Simulation summary

crystal	case	method	remark	result
amorphous Ta2O5	C on Ta's site, mean over sites	HSE06	this method failed its lab check; a learned potential made the glass; the carrier often lies away from the defect	charge-state transition level (-1/0) referenced to the VBM 1.09 eV; charge-state transition level (-1/0) under the CBM 3.79 eV; charge-state transition level (-2/-1) referenced to the VBM 4.63 eV; charge-state transition level (-2/-1) under the CBM 0.25 eV; charge-state transition level (-3/-2) referenced to the VBM 4.30 eV; charge-state transition level (-3/-2) under the CBM 0.58 eV
silicon-tellurium glass (18 at.% Si and 82 at.% Te)	-	r²SCAN+rVV10	a learned potential made the glass; this method failed its lab check; its conductivities tend to be low	κ at 300 K in the Allen-Feldman model 0.125 W/(m K); thermal diffusivity at 300 K 0.114 mm²/s
glassy zirconium-copper-nickel (58 at.% Zr, 26 at.% Cu and 16 at.% Ni)	-	r²SCAN	a learned potential made the glass	mass density (ρ) 7.225 g cm⁻³; average coordination number 12.127; mean bond length ⟨d⟩ 2.946 Å; energy of formation -0.110 eV/atom
Zn28.5In6.1Ge5.7Si3.5O56.1 glass	-	r²SCAN+rVV10	a learned potential made the glass	mass density (ρ) 5.376 g cm⁻³; Young's modulus (Y) 94.630 GPa; cation coordination number (mean) 4.419; mean bond length ⟨d⟩ 1.963 Å; energy of formation -1.786 eV/atom
amorphous Ni83N17	-	r²SCAN	a learned potential made the glass; some cells are partly ordered	mass density (ρ) 8.20 g cm⁻³
amorphous Si56La36Ti8 oxide	-	r²SCAN+rVV10	a learned potential made the glass	mass density (ρ) 4.09 g cm⁻³
glassy cobalt-hafnium-niobium (78 at.% Co, 14 at.% Hf and 8 at.% Nb)	-	r²SCAN	a learned potential made the glass	cv (harmonic, 100 K) 0.194 J g⁻¹ K⁻¹; cv (harmonic, 150 K) 0.249 J g⁻¹ K⁻¹; cv (harmonic, 200 K) 0.275 J g⁻¹ K⁻¹; cv (harmonic, 250 K) 0.290 J g⁻¹ K⁻¹; cv (harmonic, 300 K) 0.298 J g⁻¹ K⁻¹; cv (harmonic, 400 K) 0.306 J g⁻¹ K⁻¹
amorphous Hf2Si2O5N2	H on O's site, mean over sites	HSE06	this method failed its lab check in oxides; a learned potential made the glass	effective U for charge state 0 -1.08 eV
gallium-antimony-tellurium-selenium glass (11 at.% Ga, 16 at.% Sb, 56.2 at.% Te and 16.8 at.% Se)	-	r²SCAN+D3	a learned potential made the glass	ΔEf -0.117 eV/atom
amorphous InGaZnO4	Pt on In's site, mean over sites	HSE06	this method missed its lab check; a learned potential made the glass	vertical level position in the gap measured from EV, charge change -3 to -2 1.83 eV; vertical trap depth below the conduction band edge for q = -3 → -2 0.89 eV
silicon-arsenic-tellurium glass (27 at.% Si, 20 at.% As and 53 at.% Te)	-	r²SCAN+rVV10	a learned potential made the glass	mean Z*_As -0.01 e; mean Z*_Si 1.66 e; mean Z*_Te -0.82 e
amorphous Zn50Ge26Si24 oxide	-	r²SCAN+rVV10	a learned potential made the glass; this method failed its lab check; its conductivities tend to be low	AF thermal conductivity at 100 K 0.398 W/(m K); AF thermal conductivity at 150 K 0.511 W/(m K); AF thermal conductivity at 200 K 0.583 W/(m K); AF thermal conductivity at 250 K 0.631 W/(m K); AF thermal conductivity at 400 K 0.709 W/(m K); AF thermal conductivity at 500 K 0.735 W/(m K)
arsenic-antimony-tellurium-selenium glass (13 at.% As, 10 at.% Sb, 53 at.% Te and 24 at.% Se)	-	r²SCAN+rVV10	a learned potential made the glass; this method failed its lab check; its conductivities tend to be low	AF thermal conductivity at 600 K 0.143 W/(m K)
amorphous Al50La30Y13Ti7 oxide	-	r²SCAN+rVV10	a learned potential made the glass; this method failed its lab check; its conductivities tend to be low	AF thermal conductivity at 600 K 0.997 W/(m K)
amorphous Sn64In36 oxide	-	r²SCAN+rVV10	a learned potential made the glass	mean Z*_In 3.36 e; mean Z*_O -2.10 e; mean Z*_Sn 4.06 e
Si24.1Al17.5O26.3N32.1 glass	-	r²SCAN+rVV10	a learned potential made the glass	mean Z*_Al 2.77 e; mean Z*_N -2.28 e; mean Z*_O -1.97 e; mean Z*_Si 3.19 e
indium-germanium-selenium glass (19 at.% In, 38 at.% Ge and 43 at.% Se)	-	r²SCAN+rVV10	a learned potential made the glass; this method failed its lab check; its conductivities tend to be low	κ at 300 K in the Allen-Feldman model 0.218 W/(m K); thermal diffusivity at 300 K 0.144 mm²/s
Hf22.7Al8.9Y3.9O64.5 glass	-	r²SCAN+rVV10	a learned potential made the glass	mass density (ρ) 7.749 g cm⁻³; Young's modulus (Y) 151.733 GPa; cation coordination number (mean) 5.962; mean bond length ⟨d⟩ 2.073 Å; energy of formation -3.629 eV/atom
Si0.2C0.529N0.271:H glass (15 at.% H, ρ = 3.127 g/cm³)	-	r²SCAN+rVV10	a learned potential made the glass; the glass is under strong stress; the alloy has partly unmixed; this method failed its lab check; its conductivities tend to be low	AF thermal conductivity at 100 K 0.452 W/(m K); AF thermal conductivity at 150 K 0.787 W/(m K); AF thermal conductivity at 200 K 1.07 W/(m K); AF thermal conductivity at 250 K 1.31 W/(m K); AF thermal conductivity at 400 K 1.75 W/(m K); AF thermal conductivity at 500 K 1.91 W/(m K)
Hf18.5La17.8O63.7 glass	-	r²SCAN+rVV10	a learned potential made the glass	cv (harmonic, 100 K) 0.140 J g⁻¹ K⁻¹; cv (harmonic, 150 K) 0.199 J g⁻¹ K⁻¹; cv (harmonic, 200 K) 0.243 J g⁻¹ K⁻¹; cv (harmonic, 250 K) 0.274 J g⁻¹ K⁻¹; cv (harmonic, 300 K) 0.295 J g⁻¹ K⁻¹; cv (harmonic, 400 K) 0.322 J g⁻¹ K⁻¹
HfSiO4 glass	B in an interstitial position (B_i)	HSE06	this method missed its lab check; a learned potential made the glass	standard deviation of the vertical +2 → +3 trap level above the valence band edge, taken over sites 0.81 eV
amorphous Ti78Ba22 oxide	-	r²SCAN+rVV10	a learned potential made the glass	mass density (ρ) 4.341 g cm⁻³; Young's modulus (Y) 93.480 GPa; cation coordination number (mean) 6.250; mean bond length ⟨d⟩ 2.211 Å; energy of formation -3.359 eV/atom
an amorphous solid of 30.0% Li2O, 70.0% GeO2 by moles	-	r²SCAN+rVV10	a learned potential made the glass; this method failed its lab check; its conductivities tend to be low	κ at 300 K in the Allen-Feldman model 0.805 W/(m K); thermal diffusivity at 300 K 0.331 mm²/s
amorphous Ta64Si23Hf13 oxide	-	r²SCAN+rVV10	a learned potential made the glass	cv (harmonic, 500 K) 0.389 J g⁻¹ K⁻¹; cv (harmonic, 600 K) 0.405 J g⁻¹ K⁻¹
amorphous As27Ge22Te51	-	r²SCAN+rVV10	a learned potential made the glass; this method failed its lab check; its conductivities tend to be low	AF thermal conductivity at 600 K 0.140 W/(m K)
Si16.7Al8.3P8.3O66.7 glass	-	r²SCAN+rVV10	a learned potential made the glass; this method failed its lab check; its conductivities tend to be low	AF thermal conductivity at 600 K 1.04 W/(m K)
germanium-antimony-tellurium-selenium glass (42 at.% Ge, 24 at.% Sb, 11 at.% Te and 23 at.% Se)	-	r²SCAN+rVV10	a learned potential made the glass	cv (harmonic, 500 K) 0.267 J g⁻¹ K⁻¹; cv (harmonic, 600 K) 0.268 J g⁻¹ K⁻¹
Hf17.3Nb7.7Zr7.1O67.9 glass	-	r²SCAN with HSE06's shift	a learned potential made the glass	theoretical Eg (Tauc) 4.236 eV; n(633 nm) 2.165
germanium-tellurium-selenium glass (34 at.% Ge, 37 at.% Te and 29 at.% Se)	-	r²SCAN+rVV10	a learned potential made the glass	mass density (ρ) 4.98 g cm⁻³
germanium-selenium glass (47 at.% Ge and 53 at.% Se)	-	r²SCAN+rVV10	a learned potential made the glass; this method failed its lab check; its conductivities tend to be low	AF thermal conductivity at 100 K 0.173 W/(m K); AF thermal conductivity at 150 K 0.186 W/(m K); AF thermal conductivity at 200 K 0.192 W/(m K); AF thermal conductivity at 250 K 0.194 W/(m K); AF thermal conductivity at 400 K 0.197 W/(m K); AF thermal conductivity at 500 K 0.198 W/(m K)
germanium-selenium-sulfur glass (27 at.% Ge, 50 at.% Se and 23 at.% S)	-	r²SCAN	a learned potential made the glass	static relative permittivity εr 6.916
amorphous Ge26Se40Te34	-	r²SCAN with HSE06's shift	a learned potential made the glass	n(1550 nm) 3.155